Q: What does LAK on r²SCAN geometries give for an H atom (of a hydroxyl; nearest O at 0.977 and 2.13 Å; its O has Ga at 2.06 Å (which has 5 O), In at 2.24 Å (4 O), In at 2.30 Å (5 O)) at interstitial H (charge -1; as a hydroxyl; nearest metals Ga at 2.6 Å, In at 2.7 Å, In at 2.9 Å, In at 2.9 Å and Ga at 2.9 Å) in indium gallium oxide (amorphous, 1 In per 1 Ga) (remark: such values missed their lab check, which had only other elements; a learned potential made the glass; metals trap two of the electrons, and in HSE06 such forms are almost never as stable as charge +1)?
A: The ²H C_Q is 0.261 MHz and the asymmetry parameter η of the electric field gradient tensor is 0.03.

Task: estimate the r²SCAN result for an H atom (of a hydroxyl; nearest O at 0.984 and 1.78 Å; its O has Zn at 1.99 Å (which has 5 O), In at 2.12 Å (5 O)) at interstitial H (charge -1; as a hydroxyl; nearest metals Zn at 2.4 Å, Ga at 2.6 Å, In at 2.7 Å, In at 2.8 Å and Ga at 3.0 Å) in amorphous multicomponent oxide with In, Ga and Zn cations in a mole ratio of 2:3:1 (remark: such values missed their lab check, which had only other elements; a learned potential made the glass; it may ionize in a larger cell; metals trap two of the electrons, and in HSE06 such forms are almost never as stable as charge +1).
Answer: ²H C_Q 0.233 MHz and asymmetry parameter η of the electric field gradient tensor 0.07

Task: estimate the HSE06 on r²SCAN geometries result for an H atom (neighbours Zn at 1.73 Å (which has 3 O), In at 1.82 Å (3 O); nearest O at 2.58 and 2.64 Å) at an O vacancy with two H 4.3 Å away (charge 0; as two H on metals; the missing O was bonded to 4 In; the metals nearest to the vacant site are In at 2.2 Å, In at 2.7 Å, In at 2.7 Å, In at 2.9 Å and Zn at 3.0 Å) in indium zinc oxide (amorphous, 1 In per 2 Zn) (remark: such values missed their lab check, which had only other elements; a learned potential made the glass; includes a lasting rearrangement of the glass).
Answer: ²H C_Q 0.054 MHz and asymmetry parameter η of the electric field gradient tensor 0.63

Task: estimate the HSE06 on r²SCAN geometries result for an H atom (of a hydroxyl; nearest O at 1.005 and 1.61 Å; its O has Ga at 1.96 Å (which has 5 O), Ga at 1.97 Å (5 O)) at interstitial H (charge +1; as a hydroxyl; nearest metals Ga at 2.3 Å, Ga at 2.4 Å, Ga at 2.5 Å, Ga at 2.6 Å and Ga at 3.4 Å) in amorphous Ga-Zn oxide (Ga:Zn = 5:1) (remark: such values missed their lab check, which had only other elements; a learned potential made the glass; includes a lasting rearrangement of the glass).
Answer: ²H C_Q 0.179 MHz and asymmetry parameter η of the electric field gradient tensor 0.19

Task: estimate the HSE06 on r²SCAN geometries result for an H atom (of a hydroxyl; nearest O at 0.996 and 1.63 Å; its O has Ga at 1.87 Å (which has 4 O), In at 2.17 Å (5 O)) at an O vacancy holding two H (charge +2; as one H on metal and a hydroxyl; the missing O was bonded to 1 Ga and 3 Zn; nearest metals Zn at 1.9 Å, Zn at 2.0 Å, Zn at 2.3 Å, Ga at 3.1 Å and Zn at 3.4 Å) in amorphous In-Ga-Zn oxide (In:Ga:Zn = 2:1:3) (remark: such values missed their lab check, which had only other elements; a learned potential made the glass).
Answer: ²H C_Q 0.200 MHz and asymmetry parameter η of the electric field gradient tensor 0.08

Task: estimate the r²SCAN result for an H atom (neighbours Ga at 1.54 Å (which has 3 O), In at 2.43 Å (3 O); nearest O at 2.62 and 2.68 Å) at an O vacancy holding one H (charge -1; as H on metal; the missing O was bonded to 1 In and 2 Ga; nearest metals In at 1.8 Å, Ga at 2.0 Å, Ga at 2.2 Å, Ga at 3.3 Å and Ga at 3.5 Å) in amorphous In-Ga oxide (In:Ga = 1:5) (remark: such values missed their lab check, which had only other elements; a learned potential made the glass; metals trap two of the electrons, and in HSE06 such forms are almost never as stable as charge +1).
Answer: ²H C_Q 0.081 MHz and asymmetry parameter η of the electric field gradient tensor 0.12

Task: estimate the HSE06 on r²SCAN geometries result for an H atom (neighbours In at 1.71 Å (which has 3 O); nearest O at 2.35 and 2.47 Å) at an O vacancy holding one H (charge -1; as H on metal; the missing O was bonded to 3 In and 1 Ga; nearest metals Ga at 1.6 Å, In at 1.8 Å, In at 2.3 Å, In at 2.7 Å and In at 3.4 Å) in amorphous multicomponent oxide with In, Ga and Zn cations in a mole ratio of 3:1:1 (remark: such values missed their lab check, which had only other elements; a learned potential made the glass; metals trap two of the electrons, and in HSE06 such forms are almost never as stable as charge +1).
Answer: ²H C_Q 0.068 MHz and asymmetry parameter η of the electric field gradient tensor 0.09

Q: What does r²SCAN give for an H atom (of a hydroxyl; nearest O at 1.002 and 1.65 Å; its O has Ga at 1.98 Å (which has 5 O), In at 2.16 Å (6 O), In at 2.51 Å (7 O)) at interstitial H (charge +1; as a hydroxyl; nearest metals Ga at 2.3 Å, Ga at 2.4 Å, In at 2.5 Å, Ga at 3.0 Å and In at 3.0 Å) in amorphous In-Ga oxide (In:Ga = 1:2) (remark: such values missed their lab check, which had only other elements; a learned potential made the glass)?
A: The ²H C_Q is 0.186 MHz and the asymmetry parameter η of the electric field gradient tensor is 0.12.

Q: What does r²SCAN give for an H atom (neighbours Ga at 1.61 Å (which has 3 O), Zn at 1.86 Å (4 O); nearest O at 2.78 and 2.83 Å) at an O vacancy holding one H (charge +1; as H on metal; the missing O was bonded to 2 Ga and 1 Zn; nearest metals Ga at 1.7 Å, Zn at 2.1 Å, Ga at 2.8 Å, Zn at 2.9 Å and In at 3.4 Å) in amorphous multicomponent oxide with In, Ga and Zn cations in a mole ratio of 2:1:2 (remark: such values missed their lab check, which had only other elements; a learned potential made the glass; includes a lasting rearrangement of the glass)?
A: The ²H C_Q is 0.077 MHz and the asymmetry parameter η of the electric field gradient tensor is 0.13.

Q: What does HSE06 on r²SCAN geometries give for an H atom (of a hydroxyl; nearest O at 1.011 and 1.57 Å; its O has Ga at 1.93 Å (which has 6 O), In at 2.08 Å (5 O)) at an O vacancy holding two H (charge +2; as one H on metal and a hydroxyl; the missing O was bonded to 2 In and 2 Ga; nearest metals Ga at 1.8 Å, Ga at 1.9 Å, In at 2.7 Å, In at 3.2 Å and Ga at 3.5 Å) in amorphous In-Ga oxide (In:Ga = 2:1) (remark: such values missed their lab check, which had only other elements; a learned potential made the glass; includes a lasting rearrangement of the glass)?
A: The ²H C_Q is 0.165 MHz and the asymmetry parameter η of the electric field gradient tensor is 0.09.

Q: What does HSE06 on r²SCAN geometries give for an H atom (neighbours Zn at 1.88 Å (which has 4 O), Zn at 1.90 Å (3 O), Zn at 1.97 Å (4 O); nearest O at 2.92 and 2.95 Å) at an O vacancy holding one H (charge +1; as H on metal; the missing O was bonded to 4 Zn; nearest metals Zn at 1.9 Å, Zn at 2.0 Å, Zn at 2.0 Å, Zn at 3.0 Å and Zn at 3.5 Å) in indium zinc oxide (amorphous, 1 In per 3 Zn) (remark: such values missed their lab check, which had only other elements; a learned potential made the glass)?
A: The ²H C_Q is -0.030 MHz and the asymmetry parameter η of the electric field gradient tensor is 0.67.

Task: estimate the r²SCAN result for an H atom (of a hydroxyl; nearest O at 0.967 and 2.52 Å; its O has Ga at 1.87 Å (which has 4 O), Zn at 2.04 Å (4 O)) at an O vacancy holding two H (charge +2; as one H on metal and a hydroxyl; the missing O was bonded to 2 Ga and 1 Zn; nearest metals Zn at 1.7 Å, Ga at 1.8 Å, Ga at 3.0 Å, Ga at 3.1 Å and Ga at 3.6 Å) in gallium zinc oxide (amorphous, 1 Ga per 1 Zn) (remark: such values missed their lab check, which had only other elements; a learned potential made the glass; includes a lasting rearrangement of the glass).
Answer: ²H C_Q 0.300 MHz and asymmetry parameter η of the electric field gradient tensor 0.06

Q: What does LAK on r²SCAN geometries give for an H atom (neighbours In at 1.85 Å (which has 5 O), In at 1.87 Å (4 O); nearest O at 2.34 and 2.46 Å) at interstitial H (charge -1; as H on metal; nearest metals In at 1.8 Å, In at 1.9 Å, In at 2.7 Å, In at 3.0 Å and Zn at 3.2 Å) in amorphous In-Ga-Zn oxide (In:Ga:Zn = 3:2:1) (remark: such values missed their lab check, which had only other elements; a learned potential made the glass; usually not the lowest form at this charge)?
A: The ²H C_Q is 0.067 MHz and the asymmetry parameter η of the electric field gradient tensor is 0.34.

Task: estimate the r²SCAN result for an H atom (of a hydroxyl; nearest O at 0.986 and 1.88 Å; its O has In at 2.23 Å (which has 6 O), In at 2.38 Å (5 O), In at 2.59 Å (5 O)) at interstitial H (charge -1; as a hydroxyl; nearest metals In at 2.5 Å, In at 2.6 Å, In at 2.8 Å, In at 2.9 Å and In at 3.0 Å) in amorphous In2O3 (remark: such values missed their lab check, which had only other elements; a learned potential made the glass; it may ionize in a larger cell; metals trap two of the electrons, and in HSE06 such forms are almost never as stable as charge +1; includes a lasting rearrangement of the glass).
Answer: ²H C_Q 0.232 MHz and asymmetry parameter η of the electric field gradient tensor 0.07

Task: estimate the HSE06 on r²SCAN geometries result for an H atom (neighbours In at 1.87 Å (which has 5 O), In at 1.94 Å (5 O), In at 2.33 Å (5 O); nearest O at 2.37 and 2.40 Å) at interstitial H (charge -1; as H on metal; nearest metals In at 1.9 Å, In at 1.9 Å, In at 2.3 Å, In at 3.0 Å and Zn at 3.6 Å) in indium zinc oxide (amorphous, 5 In per 1 Zn) (remark: such values missed their lab check, which had only other elements; a learned potential made the glass; usually not the lowest form at this charge).
Answer: ²H C_Q -0.040 MHz and asymmetry parameter η of the electric field gradient tensor 0.75

Task: estimate the LAK on r²SCAN geometries result for an H atom (of a hydroxyl; nearest O at 1.005 and 1.60 Å; its O has Ga at 1.86 Å (which has 3 O), Zn at 2.05 Å (4 O)) at an O vacancy holding two H (charge +2; as one H on metal and a hydroxyl; the missing O was bonded to 2 Ga and 2 Zn; nearest metals Ga at 1.7 Å, Ga at 2.3 Å, Zn at 2.4 Å, Zn at 2.5 Å and Ga at 3.5 Å) in gallium zinc oxide (amorphous, 2 Ga per 1 Zn) (remark: such values missed their lab check, which had only other elements; a learned potential made the glass).
Answer: ²H C_Q 0.176 MHz and asymmetry parameter η of the electric field gradient tensor 0.12

Q: What does r²SCAN give for an H atom (neighbours In at 1.86 Å (which has 5 O), In at 1.91 Å (4 O); nearest O at 2.37 and 2.58 Å) at an O vacancy holding one H (charge +1; as H on metal; the missing O was bonded to 3 In and 1 Ga; nearest metals In at 2.0 Å, In at 2.1 Å, Ga at 2.1 Å, In at 2.7 Å and Ga at 3.7 Å) in indium gallium oxide (amorphous, 3 In per 1 Ga) (remark: such values missed their lab check, which had only other elements; a learned potential made the glass)?
A: The ²H C_Q is 0.039 MHz and the asymmetry parameter η of the electric field gradient tensor is 0.76.

Q: What does r²SCAN give for an H atom (neighbours Zn at 1.62 Å (which has 3 O), Zn at 1.67 Å (3 O); nearest O at 2.72 and 2.77 Å) at interstitial H (charge -1; as H on metal; nearest metals Zn at 1.6 Å, Zn at 1.7 Å, In at 2.9 Å, In at 3.3 Å and Zn at 3.6 Å) in indium zinc oxide (amorphous, 2 In per 1 Zn) (remark: such values missed their lab check, which had only other elements; a learned potential made the glass; usually not the lowest form at this charge; includes a lasting rearrangement of the glass; the sign means little, as η is near 1)?
A: The ²H C_Q is 0.050 MHz and the asymmetry parameter η of the electric field gradient tensor is 0.91.

Q: What does r²SCAN give for an H atom (neighbours In at 1.81 Å (which has 4 O), In at 2.08 Å (5 O), In at 2.21 Å (3 O); nearest O at 2.47 and 2.63 Å) at an O vacancy with one H 2.5 Å away (charge -1; as H on metal; the missing O was bonded to 3 In; the metals nearest to the vacant site are In at 1.9 Å, In at 2.2 Å, In at 2.4 Å, In at 2.5 Å and Ga at 3.6 Å) in amorphous multicomponent oxide with In, Ga and Zn cations in a mole ratio of 5:1:6 (remark: such values missed their lab check, which had only other elements; a learned potential made the glass; it may ionize in a larger cell; metals trap two of the electrons, and in HSE06 such forms are almost never as stable as charge +1; includes a lasting rearrangement of the glass)?
A: The ²H C_Q is 0.054 MHz and the asymmetry parameter η of the electric field gradient tensor is 0.47.

Q: What does HSE06 on r²SCAN geometries give for an H atom (neighbours Ga at 1.59 Å (which has 4 O), Ga at 2.01 Å (4 O); nearest O at 2.35 and 2.37 Å) at an O vacancy holding one H (charge -1; as H on metal; the missing O was bonded to 3 Ga; nearest metals Ga at 1.5 Å, Ga at 1.7 Å, Ga at 2.0 Å, Ga at 3.1 Å and Ga at 3.3 Å) in amorphous Ga2O3 (remark: such values missed their lab check, which had only other elements; a learned potential made the glass; metals trap two of the electrons)?
A: The ²H C_Q is 0.058 MHz and the asymmetry parameter η of the electric field gradient tensor is 0.48.

Task: estimate the r²SCAN result for an H atom (neighbours In at 1.79 Å (which has 4 O), Zn at 2.11 Å (4 O); nearest O at 2.52 and 2.66 Å) at an O vacancy with one H 2.5 Å away (charge -1; as H on metal; the missing O was bonded to 2 In, 1 Ga and 1 Zn; the metals nearest to the vacant site are In at 1.8 Å, In at 1.9 Å, Ga at 2.3 Å, Zn at 2.5 Å and Zn at 3.7 Å) in amorphous multicomponent oxide with In, Ga and Zn cations in a mole ratio of 1:3:2 (remark: such values missed their lab check, which had only other elements; a learned potential made the glass; metals trap two of the electrons, and in HSE06 such forms are almost never as stable as charge +1).
Answer: ²H C_Q 0.047 MHz and asymmetry parameter η of the electric field gradient tensor 0.27

Q: What does LAK on r²SCAN geometries give for an H atom (neighbours Zn at 1.57 Å (which has 2 O), In at 2.09 Å (4 O); nearest O at 2.77 and 2.82 Å) at an O vacancy with one H 3.7 Å away (charge -1; as H on metal; the missing O was bonded to 1 In and 2 Zn; the metals nearest to the vacant site are In at 1.7 Å, Zn at 1.8 Å, Zn at 1.9 Å, Zn at 2.5 Å and Zn at 3.2 Å) in low-density a-InGaZnO4 (ρ = 5.24 g/cm³) (remark: such values missed their lab check, which had only other elements; a learned potential made the glass; metals trap two of the electrons, and in HSE06 such forms are almost never as stable as charge +1)?
A: The ²H C_Q is 0.067 MHz and the asymmetry parameter η of the electric field gradient tensor is 0.26.

Q: What does r²SCAN give for an H atom (neighbours Ga at 1.58 Å (which has 3 O); nearest O at 2.63 and 2.64 Å; H at 1.88 Å) at an O vacancy holding two H (charge +2; as one H on metal and a hydroxyl; the missing O was bonded to 1 Ga and 3 Zn; nearest metals Ga at 1.7 Å, Zn at 2.3 Å, Zn at 2.8 Å, Zn at 3.0 Å and Zn at 3.4 Å) in gallium zinc oxide (amorphous, 1 Ga per 2 Zn) (remark: such values missed their lab check, which had only other elements; a learned potential made the glass)?
A: The ²H C_Q is 0.073 MHz and the asymmetry parameter η of the electric field gradient tensor is 0.10.

Q: What does LAK on r²SCAN geometries give for an H atom (of a hydroxyl; nearest O at 0.980 and 1.84 Å; its O has Zn at 2.03 Å (which has 4 O), In at 2.22 Å (6 O), In at 2.41 Å (5 O)) at interstitial H (charge +1; as a hydroxyl; nearest metals In at 2.4 Å, Zn at 2.4 Å, In at 2.7 Å, Zn at 2.7 Å and In at 2.7 Å) in indium zinc oxide (amorphous, 1 In per 1 Zn) (remark: such values missed their lab check, which had only other elements; a learned potential made the glass)?
A: The ²H C_Q is 0.251 MHz and the asymmetry parameter η of the electric field gradient tensor is 0.04.